Calculated properties

At the PBE0-D3(BJ)//ωB97X-D3(BJ) level, I⁻ production by DEA to gas-phase AlFI with AlF as the neutral fragment (remark: not checked against measurements) shows a 0 K thermochemical limit for the reaction of -1.33 eV.

At the PBE0-D3(BJ)//ωB97X-D3(BJ) level, the gas-phase dissociative electron attachment e⁻ + Mo(CO)3(PMe3) → Mo(CO)2(PMe3)⁻ + CO (remark: not checked against measurements) shows a 0 K thermochemical limit for the reaction of 1.21 eV.

At the ωB97M-V//ωB97X-D3(BJ) level, the gas-phase dissociative electron attachment e⁻ + SnCl4(PH3) → SnCl3(PH3) + Cl⁻ (remark: not checked against measurements) shows a 0 K thermochemical limit for the reaction of -0.11 eV.

According to B2GP-PLYP-D3(BJ)//ωB97X-D3(BJ), the SbBr₂⁻ + Br dissociation channel of electron attachment to an isolated SbBr₃ molecule (remark: not checked against measurements; a ground state's spin is unsure) has a 0 K thermochemical limit for the reaction of 0.79 eV.

At the ωB97M-V//ωB97X-D3(BJ) level, dissociative electron attachment to gas-phase SiO(OH)₂ producing SiO(OH)⁻ and OH (remark: not checked against measurements) shows a 0 K thermochemical limit for the reaction of 2.78 eV.

At the B2GP-PLYP-D3(BJ)//ωB97X-D3(BJ) level, the gas-phase dissociative ionization e⁻ + n-C4F9 → C2F5⁺ + C2F4 + 2 e⁻ (parent molecule: nonafluorobutyl radical) (remark: not checked against measurements) shows a 0 K thermochemical limit for the reaction of 10.81 eV.

At the ωB97M-V//ωB97X-D3(BJ) level, the appearance of S⁺ from gas-phase SCl under electron impact (co-products: Cl + 2 e⁻) (remark: not checked against measurements) shows a 0 K thermochemical limit for the reaction of 13.39 eV.

At the B2GP-PLYP-D3(BJ)//ωB97X-D3(BJ) level, the gas-phase dissociative electron attachment e⁻ + CH2FCH=CH2 → allyl⁻ + F (parent molecule: 3-fluoropropene, allyl: allyl radical) (remark: not checked against measurements) shows a 0 K thermochemical limit for the reaction of 3.62 eV.

According to r2SCAN-D4//ωB97X-D3(BJ), Cl⁻ production by DEA to gas-phase CoCl(NH₂) with Co(NH₂) as the neutral fragment (remark: not checked against measurements; an electronic state is unsure) has a 0 K thermochemical limit for the reaction of 1.01 eV.

At the ωB97M-V//ωB97X-D3(BJ) level, the gas-phase electron-impact dissociative ionization e + B(SiH₃)Cl₂ → B(SiH₃)Cl⁺ + Cl + 2e (remark: not checked against measurements) shows a 0 K thermochemical limit for the reaction of 11.86 eV.

According to ωB97M-V//ωB97X-D3(BJ), the gas-phase ion-pair formation e⁻ + nPrCHO → CH3CH2CHCHO⁺ (rearranged) + H⁻ + e⁻ (parent molecule: butanal) (remark: not checked against measurements) has a 0 K thermochemical limit for the reaction of 9.82 eV.

At the ωB97M-V//ωB97X-D3(BJ) level, the gas-phase ion-pair formation e⁻ + LaCl2(OMe) → LaCl2⁺ + OCH3⁻ + e⁻ (remark: not checked against measurements) shows a 0 K thermochemical limit for the reaction of 9.43 eV.

According to PBE0-D3(BJ)//ωB97X-D3(BJ), the gas-phase dissociative ionization e⁻ + Ru(allyl)2 → Ru(allyl) + allyl⁺ + 2 e⁻ (remark: not checked against measurements; a ground state's spin is unsure) has a 0 K thermochemical limit for the reaction of 11.25 eV.

According to CCSD(T)//ωB97X-D3(BJ), the gas-phase ion-pair formation e⁻ + GeH(OMe) → GeH⁻ + OCH3⁺ (rearranged) + e⁻ (remark: not checked against measurements) has a 0 K thermochemical limit for the reaction of 9.82 eV.

According to CCSD(T)//ωB97X-D3(BJ), the gas-phase dissociative electron attachment e⁻ + Si(GeH3)F3 → Si(GeH3)F2 + F⁻ (remark: not checked against measurements) has a 0 K thermochemical limit for the reaction of 3.54 eV.

At the r2SCAN-D4//ωB97X-D3(BJ) level, the gas-phase EI fragmentation pathway SnCl₂(C₂H₄) + e⁻ → SnCl(C₂H₄) + Cl⁺ + 2e⁻ (remark: not checked against measurements) shows a 0 K thermochemical limit for the reaction of 16.66 eV.

At the B2GP-PLYP-D3(BJ)//ωB97X-D3(BJ) level, the IrF₂Cl⁻ + F dissociation channel of electron attachment to an isolated IrF₃Cl molecule (remark: not checked against measurements; a ground state's spin is unsure) shows a 0 K thermochemical limit for the reaction of 0.32 eV.

At the ωB97M-V//ωB97X-D3(BJ) level, the gas-phase dissociative ionization e⁻ + Ir(MeCp)(C2H4)2 → Ir(C2H4)2⁺ + MeCp + 2 e⁻ (remark: not checked against measurements; a ground state's spin is unsure) shows a 0 K thermochemical limit for the reaction of 11.32 eV.

According to r2SCAN-D4//ωB97X-D3(BJ), electron-impact ion-pair formation from gas-phase MoO₂Cl₂ giving MoOCl₂⁺ and O⁻ (remark: not checked against measurements) has a 0 K thermochemical limit for the reaction of 13.88 eV.

According to r2SCAN-D4//ωB97X-D3(BJ), the gas-phase dissociative electron attachment e⁻ + SiMe(NH2) → SiMe⁻ + NH2 (remark: not checked against measurements) has a 0 K thermochemical limit for the reaction of 3.32 eV.

According to r2SCAN-D4//ωB97X-D3(BJ), the fragmentation of gaseous Zr(SH)₃ into Zr(SH)₂ and SH⁻ upon electron capture (remark: not checked against measurements; a ground state's spin is unsure) has a 0 K thermochemical limit for the reaction of 1.75 eV.

At the ωB97M-V//ωB97X-D3(BJ) level, the gas-phase dissociative ionization e⁻ + IrH(PF3)3 → IrH(PF3)2⁺ + PF3 + 2 e⁻ (remark: not checked against measurements) shows a 0 K thermochemical limit for the reaction of 10.01 eV.

According to B2GP-PLYP-D3(BJ)//ωB97X-D3(BJ), the gas-phase dissociative electron attachment e⁻ + BEt3 → BEt2⁻ + C2H5 (remark: not checked against measurements) has a 0 K thermochemical limit for the reaction of 3.97 eV.

According to r2SCAN-D4//ωB97X-D3(BJ), the gas-phase ion-pair process e⁻ + TaO(OH)₃ → TaO(OH)₂⁺ + OH⁻ + e⁻ (remark: not checked against measurements) has a 0 K thermochemical limit for the reaction of 11.56 eV.

According to r2SCAN-D4//ωB97X-D3(BJ), the gas-phase dissociative ionization e⁻ + Al(acac)3 → Al(acac)2 + acac⁺ (rearranged) + 2 e⁻ (acac: acetylacetonato) (remark: not checked against measurements) has a 0 K thermochemical limit for the reaction of 12.69 eV.

According to PBE0-D3(BJ)//ωB97X-D3(BJ), the gas-phase dissociative ionization e⁻ + ZrCl3(dmp) → ZrCl3 + dmp⁺ (rearranged) + 2 e⁻ (dmp: 3-dimethylaminopropyl) (remark: not checked against measurements) has a 0 K thermochemical limit for the reaction of 8.68 eV.

According to B2GP-PLYP-D3(BJ)//ωB97X-D3(BJ), the gas-phase dissociative electron attachment e⁻ + BCl2(Me-amd) → BCl2 + Me-amd⁻ (Me-amd: N,N'-dimethylacetamidinato) (remark: not checked against measurements) has a 0 K thermochemical limit for the reaction of 3.63 eV.

According to PBE0-D3(BJ)//ωB97X-D3(BJ), the gas-phase dissociative ionization e⁻ + Fe(CO)3(N2) → Fe(CO)2(N2) + CO⁺ + 2 e⁻ (remark: not checked against measurements; the double hybrid and the other functionals disagree; a ground state's spin is unsure) has a 0 K thermochemical limit for the reaction of 15.39 eV.

According to ωB97M-V//ωB97X-D3(BJ), the appearance of La⁺ from gas-phase LaS under electron impact (co-products: S + 2 e⁻) (remark: not checked against measurements; an atom's spin-orbit lowering may be too small) has a 0 K thermochemical limit for the reaction of 11.11 eV.

According to r2SCAN-D4//ωB97X-D3(BJ), the gas-phase dissociative electron attachment e⁻ + InMe2(NC4H8) → InMe(NC4H8) + CH3⁻ (ligand: pyrrolidino) (remark: not checked against measurements) has a 0 K thermochemical limit for the reaction of 2.57 eV.

At the PBE0-D3(BJ)//ωB97X-D3(BJ) level, the gas-phase dissociative electron attachment e⁻ + SiMeCl3 → SiMeCl2 + Cl⁻ (remark: not checked against measurements) shows a 0 K thermochemical limit for the reaction of 1.17 eV.

According to r2SCAN-D4//ωB97X-D3(BJ), the gas-phase dissociative ionization e⁻ + IrMe3 → IrMe2 + CH3⁺ + 2 e⁻ (remark: not checked against measurements) has a 0 K thermochemical limit for the reaction of 12.79 eV.